1. Cd2SnO4 in C2/m: mBEEF hole mass (harmonic mean over directions) 1.435 m_e
2. Cd4MgSe2Te3 in Cm: r²SCAN+rVV10 hole mass (harmonic mean over directions) 0.284 m_e
3. Al4As3InP2 in Imm2: r2SCAN meta-GGA hole mass (harmonic mean over directions) 0.316 m_e
4. Sb2SiZn in I-42d: DFT (PBEsol) hole mass (harmonic mean over directions) 0.088 m_e, shear modulus (Hill average) 32.12 GPa, Young's modulus (Hill average) 81.07 GPa, elastic constant C11 86.64 GPa, elastic constant C12 41.39 GPa
5. AlGaIn2P3Sb in Pm: DFT-LDA hole mass (harmonic mean over directions) 0.141 m_e
6. Ir2K2Se3Te in Cm: r2SCAN meta-GGA (remark: doubtful) hole mass (harmonic mean over directions) 0.911 m_e
7. LiNbO3-type O3SnZn in R3c: v2-sregTM hole mass (harmonic mean over directions) 2.244 m_e
8. AlAsGa4P4 in I-4m2: DFT (PBEsol) hole mass (harmonic mean over directions) 0.223 m_e, shear modulus (Hill average) 49.38 GPa, Young's modulus (Hill average) 123.4 GPa, elastic constant C11 157.4 GPa, elastic constant C12 30.19 GPa
9. GeSe2Sn in P2_1/c, 2D slab, 2 layers thick: rVV10 hole mass (harmonic mean over directions) 0.251 m_e
10. In2AlPSbAs in Pm: r²SCAN+rVV10 hole mass (harmonic mean over directions) 0.114 m_e, median energy of the optical transitions 3.947 eV
11. HgMg2S2Se in Cm: r2SCAN meta-GGA hole mass (harmonic mean over directions) 0.358 m_e, shear modulus (Hill average) 17.28 GPa, Young's modulus (Hill average) 46.96 GPa, Poisson's ratio (Hill average) 0.359, longitudinal speed of sound in a polycrystal 4.238 km/s, transverse speed of sound in a polycrystal 1.988 km/s
12. PtS6Sn2 in R-3: DFT-LDA hole mass (harmonic mean over directions) 0.725 m_e